DFT results

zinc-blende InP (space group F-43m), N on P's site next to a vacancy of P, charge +3, Cs symmetry; PBEsol at r2SCAN's lattice; shortest N–In bond length at the defect (64-site supercell, single k-point): 2.159 Å